Formula	Symmetry	Case	Theory	Remark	Net magnetic moment [μB per atom]
Zr3Fe	P4/mmm	(110) surface plane, film 4.5 angstroms in thickness	DFT (LDA)	doubtful	0.00
ZrMnPt2	I4/mmm	-	DFT-PBEsol	-	0.86
W2Mo2Co	Cm	(010) surface, 6.3 Å film	DFT-PBEsol	-	0.17
Mn3In2Al	P2/m	-	BEEF-vdW	-	1.55
CoPt2Ni	R-3m	(11-20) surface plane, film 4.0 angstroms in thickness	DFT-PBEsol	-	0.97
MoIr8	-	(100)-oriented film, parent-cubic {110} orientation, thickness of about 8 Å, with replacement of the outermost iridium by cobalt	DFT-r2SCAN	-	0.75
SrCaCoMoO6	I-4	-	DFT-r2SCAN	-	0.30
NbMnRuIr	F-43m	-	DFT-PBEsol	-	1.19
Cr2PdTe6	P-31m	free-standing 2D crystal, 2-layer stack	rVV10	-	0.58
ordered CoIn0.2Al0.8	P4/mmm	(101) surface plane, film 11.1 angstroms in thickness	DFT-r2SCAN	doubtful	0.31
NpAsTe	P4/nmm	-	DFT-PBEsol	-	1.20
K2InTiCl6	R-3	-	DFT-PBEsol	-	0.10